PBE0 gives a complex of a Mg substitutional on Zr and a Sr substitutional on Zr (Mg_Zr–Sr_Zr) in monoclinic zirconium(IV) oxide (remark: the host may rearrange around Mg_Zr–Sr_Zr(-2)) a (4-/2-) transition level above the valence band of 2.61 eV.
hybrid DFT (HSE06) predicts that a Li substitutional on Sr (Li_Sr) in SrMgB2O5 in No. 14 (remark: further charges may be stable) has a (-/0) acceptor level above the valence band of 0.90 eV and a (-/0) acceptor level below the conduction band of 5.72 eV.